Calculated properties

Sr2ZnAsP(010) [Cmc21], top layer Sr, then P
functional: r2SCAN+rVV10
lowest empty surface level below the bottom of the conduction band: 0.20 eV
direction-averaged surface stress (tensile positive): 0.0 N/m